{"formula": "tetragonal NaYCu2O4", "sg": "P4/mmm", "case": "pair: Na Y", "xc": "a learned potential, in random cells that it relaxed and DFT didn't", "ordering energy E_ord calculated with an ML potential [meV atom⁻¹]": 51}
{"formula": "orthorhombic TaVCoB5", "sg": "Cmcm", "case": "pair: Ta V", "xc": "a learned potential, in random cells that it relaxed and DFT didn't", "ordering energy E_ord calculated with an ML potential [meV atom⁻¹]": -16}
{"formula": "Sc2Ti2B5C", "sg": "P-3m1", "case": "pair: Sc Ti", "xc": "a learned potential, in random cells that it relaxed and DFT didn't", "ordering energy E_ord calculated with an ML potential [meV atom⁻¹]": 23}